Simulation summary

TaWS2Se2 (space group P3m1) by LDA (remark: doubtful) => density of states within about 0.4 eV of the Fermi energy 0.343 states/eV per atom